DFT results

At the r2SCAN level, the intermetallic Mn₅FeCo₄ (110) surface (P4/mmm, No. 123) (7.9 Å thin film) shows a near-Fermi-level density of states (DOS, window half-width ≈ 0.2 eV) of 0.646 states/eV per atom, a spin polarization around the Fermi energy of 21.69 % and a largest atomic spin magnetic moment of 3.737 μ_B.
According to HSE06+D3(BJ), the In_Se defect (site 2 of 2) in gallium selenide GaSe (P-6m2, No. 187) (site fraction 1/16) (remark: doubtful: it includes the strain energy of another functional's geometry) has a substitution energy E_sub of 3.71 eV.
At the r2SCAN+SOC level, the V_Al⁰ defect in intermetallic Y₄Au₃Al (Pmm2, No. 25) (32 atoms per supercell) shows a near-Fermi-level density of states (DOS, window half-width ≈ 0.4 eV) of 0.736 states/eV per atom.
At the HSE06 level, the Ga_Pb defect (site 2 of 3) in lead cadmium telluride Pb₆CdTe₇ (I4/mmm, No. 139) (site fraction 1/12) shows a calculated ε(lowest unoccupied) − ε(highest occupied) of 0.000 eV.
According to HSE06, the intermetallic LaYPt₂ (010) surface (Amm2, No. 38) (3.8 Å thin film) has a vacuum work function of 2.61 eV.
According to PBEsol+D3(BJ), Sr₂AsPF₂ (Pm, No. 6) (remark: doubtful: it includes the strain energy of another functional's geometry) has an energy relative to the composition-weighted average of SrAsF and SrPF in their Cmcm forms of 9.126 meV/atom.
At the r2SCAN level, the intermetallic Ag₂Cu₄Al (11-20) surface (R3m, No. 160) (4.1 Å thin film) shows a vacuum work function of 4.45 eV.
According to PBEsol, a neutral Ga vacancy (next to 4 Sb) in Ga3PSb2 (P3m1) (24-atom cell) has an average outward movement of the atoms coordinating the defect site of -0.384 Å and a largest displacement of a host atom of 0.398 Å.